Simulation summary

LAK on r²SCAN geometries gives an H atom (neighbours Zn at 1.72 Å (which has 3 O), In at 1.95 Å (4 O); nearest O at 2.62 and 2.63 Å) at an O vacancy holding one H (charge +1; as H on metal; the missing O was bonded to 2 In and 1 Zn; nearest metals Zn at 1.9 Å, In at 2.1 Å, In at 2.3 Å, Ga at 3.2 Å and Ga at 3.3 Å) in melt-quenched amorphous InGaZnO4 (quench rate 270 K/ps) (remark: such values missed their lab check, which had only other elements; a learned potential made the glass) a ²H quadrupole coupling constant C_Q of 0.058 MHz and an electric field gradient asymmetry parameter of 0.14.